VASP (PBEsol) gives GaSb doped to 10^20.1 cm⁻³ with zinc, grown at 700 °C in 10^−1 bar of hydrogen with the anion chemical potential a fraction 0.2 of the way from the anion-poor to the anion-rich limit, and subsequently annealed at 400 °C (remark: in holes, at the solubility limit) a doping limit in cm⁻³ (log10) of 20.61.
VASP (PBEsol with hybrid band edges) gives MoS2 with 10% WS2, doped with 10^20.6 cm⁻³ Ta, grown at 1100 °C with anion share 0.7 and 10^−2 bar of hydrogen, annealed at 500 °C (remark: hydrogen from H2 or its compound with the anion, whichever gives it the lower chemical potential; in holes, at the solubility limit) a doping limit in cm⁻³ (log10) of 20.59.
HSE (33% exact exchange) defect and phase energies with PBEsol corrections in mass action gives C-doped GaAs (10^15.5 cm⁻³) grown at 550 °C with an anion share of 0.6 (remark: in holes, at the solubility limit) a doping limit in cm⁻³ (log10) of 9.987.
Our DFT code (r2SCAN) predicts that zinc-doped AlSb containing 28 mol% GaSb, with a dopant concentration of 10^20.7 cm⁻³, after growth in 10^−1 bar of hydrogen at 700 °C and anion share 0.7 followed by annealing at 450 °C (remark: in holes, at the solubility limit) has a doping limit in cm⁻³ (log10) of 20.62.
HSE (25% exact exchange, 33% in cubic BN) defect energies in mass action predicts that BAs doped to 10^18.78 cm⁻³ with beryllium, grown at 900 °C in 10^−1 bar of hydrogen with the anion chemical potential a fraction 0.5 of the way from the anion-poor to the anion-rich limit, and subsequently annealed at 700 °C (remark: in holes, at the solubility limit) has a doping limit in cm⁻³ (log10) of 19.02.
Our DFT code (r2SCAN) gives SnS grown at 300 °C (anion share 1) with Na at a doping level of 10^18.56 cm⁻³ (remark: in holes, at the solubility limit) a doping limit in cm⁻³ (log10) of 20.09.
VASP (PBEsol with hybrid band edges) predicts that germanium containing 10^20.15 gallium atoms per cm³, grown in a 10^−1 bar hydrogen atmosphere at 520 °C and then heat-treated at 300 °C (remark: in holes, at the solubility limit) has a doping limit in cm⁻³ (log10) of 20.29.
Our DFT code (r2SCAN) gives WS2, doped with 10^20.3 cm⁻³ Nb, grown at 1100 °C with anion share 0.7 (remark: in holes, at the solubility limit) a doping limit in cm⁻³ (log10) of 20.81.
Our DFT code (r2SCAN) gives Cd/O co-doped InSe (Cd: 10^17.55 cm⁻³, O: 10^19 cm⁻³, growth temperature: 650 °C, anion share: 1) (remark: in holes, at the solubility limit) a doping limit in cm⁻³ (log10) of 17.44.
VASP (PBEsol) gives ZnTe, doped with 10^20.2 cm⁻³ P, grown at 400 °C with anion share 0.3 (remark: in holes, at the solubility limit) a doping limit in cm⁻³ (log10) of 19.13.
VASP (PBEsol) gives Ge with 50% Si, doped with 10^19.9 cm⁻³ Ga, grown at 900 °C (remark: in holes, at the solubility limit) a doping limit in cm⁻³ (log10) of 20.68.
VASP (PBEsol) predicts that GaAs, doped with 10^20 cm⁻³ Be, grown at 900 °C with anion share 1 and 10^−1 bar of hydrogen, annealed at 400 °C (remark: in holes, at the solubility limit) has a doping limit in cm⁻³ (log10) of 20.65.
VASP (PBEsol) gives BP grown at 1100 °C (anion share 1) with Be at a doping level of 10^18 cm⁻³ (remark: in holes, at the solubility limit) a doping limit in cm⁻³ (log10) of 18.55.
VASP (PBEsol with hybrid band edges) gives SiC (polytype 4H, dopant Al, dopant concentration 10^20/cm³, growth temp. 2175 °C, anion share 1) (remark: in holes, at the solubility limit) a doping limit in cm⁻³ (log10) of 17.98.
Our DFT code (r2SCAN) gives a crystal of CuGaO2 with magnesium doping of 10^18 per cm³, thermally annealed at 600 °C following 910 °C growth at anion share 1 and copper share 0.5 under hydrogen at 10^0 bar (remark: hydrogen from H2 or its compound with the anion, whichever gives it the lower chemical potential; in holes, at the solubility limit) a doping limit in cm⁻³ (log10) of 21.16.
VASP (PBEsol) predicts that GaSb grown at 600 °C (anion share 1) with Be at a doping level of 10^20.3 cm⁻³ (remark: in holes, at the solubility limit) has a doping limit in cm⁻³ (log10) of 20.48.